rVV10 gives MnCoNi4 intermetallic (Pmm2) (remark: doubtful: it includes the strain energy of another functional's geometry) a heat of formation of 0.01 eV atom⁻¹.
r2SCAN gives Ga4PAs3 (Pmm2) a heat of formation of -0.47 eV atom⁻¹.
r2SCAN predicts that HfOsCoGa intermetallic (F-43m) (remark: doubtful) has a heat of formation of -0.39 eV atom⁻¹.
HSE06 gives cesium rubidium arsenide (CsRb2As) (Fm-3m) a heat of formation of -0.27 eV atom⁻¹.